Calculated properties

Zn₂BaSb₂ in No. 62 by hybrid DFT (HSE06) -> calculated bandgap 0.27 eV
CdPbTl₂Se₄ in No. 23 by hybrid DFT (HSE06) -> calculated bandgap 0.25 eV
Sr₂SiO₆C in No. 4, start: r²SCAN by GW (G0W0 from r2SCAN) -> calculated bandgap 8.03 eV
ZrCs₂Se₃ in No. 63 by HSEsol -> calculated bandgap 2.09 eV
CsFeO2 in Ima2 by hybrid DFT (HSE06) -> calculated bandgap 4.86 eV
lithium tetrachlorocuprate (Li₂CuCl₄) in No. 12 by DFT (r2SCAN) -> calculated bandgap 1.14 eV
kesterite-type ZnCu₂SiTe₄ by DFT (PBE) -> calculated bandgap 0.41 eV; vs experimental value: ZnCu2SiTe4 (tetragonal, I-42m): band gap = 1.47 eV
Ir₅LaB₄ in No. 10 by DFT (PBE) -> calculated bandgap 0.00 eV